Calculated properties

According to r2SCAN, As_Zn in zinc-blende ZnSe has an As–Zn nearest-neighbour bond length for charge -1 of 2.46 angstrom and an As dopant offset from the lattice site at q = -1 of 0.90 angstrom.